Calculated properties

* Al2CuMg, (001) surface slab, approx. thickness 14 Å, Cd instead of the outermost Al: GGA-PBE electronic DOS in a window of about ±0.2 eV centered on the Fermi energy 0.401 states/eV per atom
* BiSbSeTe2 [No. 12], 2D form, 3 layers thick: LDA electron affinity χ 4.86 eV
* Sr2HfSnO6 [Pmna]: GGA-PBE hole effective mass (harmonic mean over directions) 2.071 m_e
* GaInTe2 [No. 186], 2D form, 1-layer-thick film: PBE+D3(BJ) (remark: doubtful) IP 5.24 eV